{"formula": "scandium trialuminide", "sg": "Pm-3m, cubic", "case": "random distribution of interstitial boron, N_defects/N_sites = 12.0/100, static ions, directional average", "xc": "r2SCAN + Kubo-Greenwood on PBEsol geometries", "remark": "not checked against measurements", "residual (zero-temperature) resistivity [micro-ohm cm]": 85.8, "residual resistivity per unit defect concentration [μΩ cm per % of sites]": 7.1}